DFT (PBEsol) gives InGaAlP3 [P3m1] ((0001) in-plane biaxial strain of -1%) a direction-averaged hole mass m_h (harmonic mean) of 0.247 m₀, an E_strain of 2.374 meV atom⁻¹ and a mean in-plane stress σ_∥ (positive = tensile) of -1.706 GPa.
DFT (PBEsol) gives Pb3ZnS2Se2 [Cm] a direction-averaged hole mass m_h (harmonic mean) of 0.580 m₀.
r2SCAN meta-GGA predicts that fresnoite (Ba2TiSi2O8) (remark: doubtful) has a direction-averaged hole mass m_h (harmonic mean) of 2.205 m₀.
GLLB-SC predicts that BaSrHf2O6 [P4/mmm] ((100) in-plane biaxial strain of +2%) (remark: doubtful) has a direction-averaged hole mass m_h (harmonic mean) of 1.558 m₀.
r2SCAN+D3(BJ) gives Na2Nb2O3S3 [R3] a direction-averaged hole mass m_h (harmonic mean) of 0.908 m₀.
DFT (PBEsol) gives MgCdZn2S4 [P3m1] (-3% uniaxial deformation along [0001], cell otherwise fixed) a direction-averaged hole mass m_h (harmonic mean) of 0.479 m₀, an E_strain of 6.824 meV atom⁻¹ and a σ_uniaxial (tensile > 0) of -3.637 GPa.
r2SCAN+rVV10 gives ordered Si0.5Ge0.5 [Cm] ((001) in-plane biaxial strain of +2%) a direction-averaged hole mass m_h (harmonic mean) of 0.150 m₀, an E_strain of 10.42 meV atom⁻¹ and a mean in-plane stress σ_∥ (positive = tensile) of 3.826 GPa.
DFT (PBEsol) predicts that CsRb5Au2Ge8 [Pmm2] (-1.6% biaxial strain in the (001) plane) has a direction-averaged hole mass m_h (harmonic mean) of 0.471 m₀, an E_strain of 2.353 meV atom⁻¹ and a mean in-plane stress σ_∥ (positive = tensile) of -0.661 GPa.
r2SCAN meta-GGA predicts that HgBe4Te5 [I-4] has a direction-averaged hole mass m_h (harmonic mean) of 0.296 m₀.
rev-vdW-DF2 predicts that Ge4SSe2Te [Pm] has a direction-averaged hole mass m_h (harmonic mean) of 0.566 m₀.
DFT (PBEsol) predicts that ordered Zr0.75Hf0.25O2 [P-4m2] (keeping the Zr3TiO8 lattice) (remark: doubtful) has a direction-averaged hole mass m_h (harmonic mean) of 1.138 m₀.
DFT (PBEsol) predicts that orthorhombic CsCaI3 [Pnma] has a direction-averaged hole mass m_h (harmonic mean) of 0.836 m₀.
DFT (PBE) predicts that In2GaYN4 [I-4] has a direction-averaged hole mass m_h (harmonic mean) of 2.422 m₀.
DFT-LDA gives InAl2GaS6 [R3] ((11-20) in-plane biaxial strain of +1.2%) a direction-averaged hole mass m_h (harmonic mean) of 0.608 m₀, an E_strain of 2.525 meV atom⁻¹ and a mean in-plane stress σ_∥ (positive = tensile) of 1.969 GPa.
DFT (PBE) predicts that HfCl4 [P2/c] (remark: doubtful) has a direction-averaged hole mass m_h (harmonic mean) of 1.764 m₀.
vdW-DF-C09 predicts that PbCdSSe [R3m] (under 4 GPa pressure) has a direction-averaged hole mass m_h (harmonic mean) of 0.404 m₀.
r2SCAN+rVV10 predicts that Sc3InAlN5 [C2/c] (remark: doubtful) has a direction-averaged hole mass m_h (harmonic mean) of 0.494 m₀.
r2SCAN+D3(BJ)-ATM gives LaBiAl2O6 [R32] a direction-averaged hole mass m_h (harmonic mean) of 1.811 m₀.
DFT-LDA gives YScGa2O6 [P21/c] (-1% biaxial strain in the (001) plane) a direction-averaged hole mass m_h (harmonic mean) of 1.144 m₀.
DFT (PBE) predicts that monoclinic LiYO2 [P2_1/c] (remark: doubtful) has a direction-averaged hole mass m_h (harmonic mean) of 1.453 m₀.
DFT (PBEsol) gives ordered Ge0.5Si0.5O2 [I4_1md] (+1.5% [001] uniaxial strain) a direction-averaged hole mass m_h (harmonic mean) of 1.219 m₀, an E_strain of 2.858 meV atom⁻¹ and a σ_uniaxial (tensile > 0) of 7.245 GPa.
DFT (PBEsol) predicts that TiSiC2 [P6_3mc] (remark: doubtful) has a direction-averaged hole mass m_h (harmonic mean) of 1.539 m₀.
GLLB-SC predicts that bulk Janus 3R-MoSSe ((0001) in-plane biaxial strain of +2%) has a direction-averaged hole mass m_h (harmonic mean) of 0.650 m₀.
WC predicts that SiO2 [I-4m2] ((100) in-plane biaxial strain of +1.5%) (remark: doubtful) has a direction-averaged hole mass m_h (harmonic mean) of 2.598 m₀.